First-principles data

According to CHGNet 0.3.0 (machine-learned potential), YCrO3 (Pnma) (remark: not the ground state) has an atomic volume of 11.5 Å3/atom. At the MACE-MPA-0 (machine-learned potential) level, Ni$_{3}$MnSc$_{2}$ (P6$_{3}$/mmc) shows a shear modulus (VRH average) of 55.04 GPa, a modulus of elasticity (Hill average) of 143.5 GPa, an elastic stiffness constant C$_{11}$ of 207.6 GPa, an elastic stiffness constant C$_{12}$ of 71.30 GPa, an elastic stiffness constant C$_{13}$ of 82.84 GPa and an elastic stiffness constant C$_{33}$ of 204.4 GPa.